Computed values

According to rev-vdW-DF2, CeRh3 (Pm-3m) has a magnetic moment per atom of 0.00 μ_B/atom. According to r²SCAN+D3, fluorite EuF2 has a magnetic moment per atom of 2.33 μ_B/atom.